Simulation summary

r²SCAN predicts that hexagonal Pd2TeSe [P-6m2, #187] (remark: doubtful: it includes the strain energy of another functional's geometry) has a ΔH_mix relative to PdSe (P63/mmc) and PdTe (P63/mmc) of 8.768 meV per atom.